Calculated properties

Compound, Symmetry, Case, Functional, Remark, Valence band maximum below the vacuum level [eV], experimental value
rhombohedral CrSiTe₃, R-3, "atomically thin sheet, 2L", r²SCAN+rVV10, -, 5.26, -
orthorhombic WMoSe₃Te, Pmn2₁, "atomically thin sheet, 1 ML", PBE+D3(BJ), doubtful, 5.24, -
rhombohedral MgHgSeTe, R3m, "(11-20) face, slab thickness = 6.7 Å", r2SCAN, -, 5.55, -
Zn4S3Se, P3m1, "(11-20) surface, 7.7 Å film", PBEsol, -, 6.06, -
BiSc3Se2Te2S2, -, sheet, PBE, doubtful, 5.77, -
W₂Te₃S, -, atomically thin sheet, PBEsol, doubtful, 4.08, -
orthorhombic GeSiO₄, Pmn2₁, "(100) face, slab thickness = 4.2 Å", LDA, -, 7.52, -
trigonal SnSi₃C₄, P3m1, "(11-20) face, slab thickness = 8.1 Å", PBE, -, 4.95, -
CdHgZn2S4, Cm, "(010) surface, 5.9 Å film", PBE+D3, -, 6.00, -
Lu2Si2O7, C2/m, "(110) surface, 5.3 Å film", PBE, -, 6.41, -
orthorhombic PbSe, Cmcm, "atomically thin sheet, 2L", PW91, -, 4.47, -
quartz (SiO₂), P3₂21, "(0001) face, slab thickness = 5.4 Å", LDA, -, 8.54, SiO2 (amorphous): ionisation energy = 9.4 eV
rhombohedral B₂CS, R3m, "(11-20) face, slab thickness = 5.8 Å", PBEsol, -, 4.70, -
MoTe₂, -, atomically thin sheet, HSE06@PBE, -, 4.97, -
orthorhombic In₂GaP₂As, Imm2, "(010) face, slab thickness = 18.4 Å", vdW-DF-C09, -, 4.87, -
SnSi2O6, C2/c, "(001) surface, 5.1 Å film", PBEsol, -, 6.95, -